BaCaZnP2 (Cmc21), (100) surface, 6.3 Å film / DFT-r2SCAN / surface energy: 0.94 J/m2
Co5Ni (P-62m, no. 189), (10-10) surface plane, 3.7 Å film / BEEF-vdW (remark: doubtful: it includes the strain energy of another functional's geometry) / surface energy: 2.57 J/m2
In5Al (Cmmm, no. 65), (010) surface plane, 13.2 Å film / HSEsol (remark: doubtful: it includes the strain energy of another functional's geometry) / surface energy: 0.53 J/m2
Cd2Zn3STe4 (R3m), (11-20) surface, 4.3 Å film / DFT-HSE06 / surface energy: 0.13 J/m2
Cd2SnGeAs4 (I-4), (100) surface, 15.1 Å film / DFT-r2SCAN / surface energy: 0.66 J/m2
HfCuZn (P-62m), (10-10) surface, 11.7 Å film / PET-OMAD-S (machine-learned potential) / surface energy: 2.19 J/m2
La3AuAl3Si2 (P-62m, no. 189), (10-10) surface plane, 6.2 Å film / mBEEF (remark: doubtful: it includes the strain energy of another functional's geometry) / surface energy: 0.85 J/m2
CoNiCu2 (R3m, no. 160), (11-20) surface plane, 6.2 Å film / DFT (LDA) (remark: doubtful: it includes the strain energy of another functional's geometry) / surface energy: 2.98 J/m2
ilmenite-type ZnSnO3 (R-3, no. 148), (11-20) surface plane, 10.6 Å film / rigid-ion Morse (force field) / surface energy: 1.88 J/m2
L12 Fe3Ge, (311) surface plane, 6.5 Å film / MACE-MPA-0 (machine-learned potential) / surface energy: 2.05 J/m2
Mg4YCu2 (R-3m, no. 166), (10-11) surface plane, 12.2 Å film / r2SCAN+SOC (remark: doubtful: it includes the strain energy of another functional's geometry) / surface energy: 1.03 J/m2
rutile CrO2, (100) surface plane, 6.6 Å film / DFT-PBEsol / surface energy: 1.19 J/m2
Ir8Ni (I4/mmm, no. 139), (110) surface plane, 11.4 Å film / N12 / surface energy: 3.07 J/m2
Nb2WSi2 (P4/mbm, no. 127), (100) surface plane, 13.1 Å film / DFT-HSE06 (remark: doubtful: it includes the strain energy of another functional's geometry) / surface energy: 2.61 J/m2
Ag5Cu2 (R-3m, no. 166), (11-20) surface plane, 4.2 Å film / DFT-PBEsol / surface energy: 1.27 J/m2
WRh3 (P6_3/mmc, no. 194), (10-11) surface plane, 6.4 Å film / r2SCAN+SOC (remark: doubtful: it includes the strain energy of another functional's geometry) / surface energy: 3.05 J/m2
MnFe3 (P4/mmm, no. 123), (110) surface plane, 7.8 Å film / WC (remark: doubtful: it includes the strain energy of another functional's geometry) / surface energy: 2.99 J/m2
Ti6CoCu5 (Cmm2, no. 35), (010) surface plane, 6.5 Å film / r2SCAN+rVV10 / surface energy: 2.06 J/m2
NpTe (Fm-3m, no. 225), (110) surface plane, 10.8 Å film / MACE-MPA-0 (machine-learned potential) / surface energy: 0.81 J/m2
In3AsS2 (Immm, no. 71), (001) surface plane, 11.9 Å film / PET-MAD-S 1.6 (machine-learned potential) / surface energy: 0.50 J/m2
WV2O6 (P4_2/mnm, no. 136), (001) surface plane, 8.6 Å film / DFT-r2SCAN (remark: doubtful: it includes the strain energy of another functional's geometry) / surface energy: 1.35 J/m2
La3Ta2N6 (I4/mmm), (101) surface, 4.0 Å film / optB88-vdW (remark: doubtful: it includes the strain energy of another functional's geometry) / surface energy: 1.45 J/m2
BaPdGe3 (I4mm, no. 107), (100) surface plane, 9.1 Å film / DFT-PBEsol / surface energy: 0.83 J/m2
Ba3Ag2Sn2 (C2/m, no. 12), (010) surface plane, 9.9 Å film / r2SCAN+SOC (remark: doubtful: it includes the strain energy of another functional's geometry) / surface energy: 0.63 J/m2
L12 ScRh3, (311) surface plane, 4.7 Å film / PET-OMAD-S (machine-learned potential) / surface energy: 2.22 J/m2
RbK2PtO4 (I-4m2, no. 119), (100) surface plane, 15.8 Å film / WC (remark: doubtful: it includes the strain energy of another functional's geometry) / surface energy: 0.56 J/m2
CaLaPd4Ge2 (P-6m2), (11-20) surface, 8.7 Å film / DFT-HSE06 (remark: doubtful: it includes the strain energy of another functional's geometry) / surface energy: 1.11 J/m2
MnFe2Ni (P4mm, no. 99), (110) surface plane, 3.4 Å film / DFT-PBEsol / surface energy: 2.92 J/m2
NiAgCu4 (P-3m1), (11-20) surface, 7.8 Å film / vdW-DF-C09 (remark: doubtful: it includes the strain energy of another functional's geometry) / surface energy: 2.06 J/m2
FeCo3Pd2 (P-3m1, no. 164), (10-10) surface plane, 9.0 Å film / PET-OMat-S (machine-learned potential) / surface energy: 1.75 J/m2
Rb2MgCl2I2 (I4/mmm, no. 139), (100) surface plane, 7.6 Å film / r2SCAN+rVV10 / surface energy: 0.30 J/m2
Sc5Bi (Cmmm, no. 65), (010) surface plane, 7.0 Å film / DFT-PBEsol / surface energy: 1.54 J/m2